Calculated properties

Q: What does rMS-RPBEl give for Ni2Hf2Mg [P4/mbm, No. 127] (remark: doubtful: it includes the strain energy of another functional's geometry)?
A: The formation enthalpy is -0.4 eV/atom.

Q: What does r2SCAN give for the ZnPt5Co4(110) surface [P4/mmm, No. 123] (3.8 Å film)?
A: The DOS near EF (about ±0.2 eV) is 0.785 states/eV per atom, the spin polarisation of the electronic states near the Fermi level is -62.65 % and the maximum site-projected spin moment is 2.279 μB.

Q: What does PBEsol give for an In(Pb) center (site 2 of 2) in PbO [P2_12_12_1, No. 19] (1 in 16)?
A: The net magnetic moment of the simulation cell (spin only) is 1 μB and the maximum site-projected spin moment is 0.112 μB.

Q: What does HSE06 give for Ni substituting for Ge (site 1 of 2) in Y8Ge5Te [I-4] (1 in 10)?
A: The substitution energy E_sub is 1.7 eV.

Task: estimate the PET-OMat-S (machine-learned potential) result for Nb4Mn4Ni4Al3Ga [P-43m].
Answer: isotropic aggregate VS 2.759 km s⁻¹ and Debye temperature from elastic constants 388.2 K

Q: What does LDA give for a Pb(Sc) center (5-fold site) in Zn2Sc2O5 [R3m, No. 160] (1 in 8) (remark: doubtful: it includes the strain energy of another functional's geometry)?
A: The substitution energy E_sub is 8.4 eV.

Q: What does PBEsol+D3(BJ) give for the ordered Rb2S0.5Se0.5(11-20) surface [R-3m, No. 166] (5.5 Å film)?
A: The IP is 3.1 eV.

Q: What does PET-OMat-S (machine-learned potential) give for the Ir3Cr(001) surface [Pmmn, No. 59] (9.3 Å film)?
A: The surface energy is 2.6 J m⁻².